DFT results

* Os₂PuSi₂ in I4/mmm, no. 139: DFT-r2SCAN colour CIELAB (L*) 71, colour CIELAB (a*) 3, colour CIELAB (b*) 0.00, colour CIELAB (C*) 3
* Sr2CaV2O8 in R-3m: DFT-r2SCAN field gradient Vzz (Sr) -12.6 ×10²¹ V/m², field gradient's asymmetry (Sr) 0.00, quadrupole coupling size (Sr) 93.1 MHz, highest NQR line (Sr) 15.5 MHz, field gradient Vzz (Ca) -4.89 ×10²¹ V/m², field gradient's asymmetry (Ca) 0.00